Simulation summary

## one CH4 molecule on free-standing monolayer 1H-MoS2 with a hole of one ring (three Mo and three S columns), chemisorbed
r2SCAN+rVV10 results
remark: one such state, which may not be the lowest
distance between the center of mass and the sheet midplane: 0.04 angstrom
lateral distance of the center of mass from the defect center: 1.14 angstrom
Bader charge of the molecule: 0.02 e
closest C(molecule)···Mo(sheet) contact: 2.51 angstrom
closest H(molecule)···Mo(sheet) contact: 2.16 angstrom
largest C-H bond length in the molecule: 1.115 angstrom